Calculated properties

compound	system	theory	total intrinsic atomic orbital charge on the outer waters [e]
aqueous [Ni(C10H13N2O8)]⁻	octahedral, triplet, ligand bound by 2 amine N and 4 carboxyl O, protonated at carboxyl O; ligand, in any protonation state: ethylenediaminetetraacetate	ωB97M-V/SMD//B3LYP-D4 with 12 explicit outer waters	-0.46
[Hf(C6H5O3)(OH)5]2− in water	octahedral, singlet, ligand bound by 1 phenolic O; ligand, in any protonation state: maltolate	ωB97M-V/SMD//B3LYP-D4 with 12 explicit outer waters	-0.73
[WO2(C3H4O3)(OH)(H2O)]⁻ in aqueous solution	octahedral, singlet, ligand bound by 1 alcohol O and 1 carboxyl O; ligand, in any protonation state: L-lactate	ωB97M-V/SMD//B3LYP-D4 with 12 explicit outer waters	-0.15
[Ni(NH3)4(H2O)2]³⁺(aq)	octahedral, doublet	ωB97M-V/SMD//B3LYP-D4 with 12 explicit outer waters	0.51
aqueous species Sc(NH2O)(H2O)5²⁺	pentagonal bipyramidal, singlet, ligand bound by 1 O on N and 1 amine N; ligand, in any protonation state: hydroxylamine	ωB97M-V/SMD//B3LYP-D4 with 12 explicit outer waters	0.61
[Ce(SO4)(OH)(H2O)7]+ in water	tricapped trigonal prismatic, singlet, ligand bound by 1 sulfuryl O; ligand, in any protonation state: sulfate	ωB97M-V/SMD//B3LYP-D4 with 12 explicit outer waters	0.36
[Zr(P2O7)(H2O)6] in water	square antiprismatic, singlet, ligand bound by 2 phosphoryl O; ligand, in any protonation state: pyrophosphate	ωB97M-V/SMD//B3LYP-D4 with 12 explicit outer waters	0.13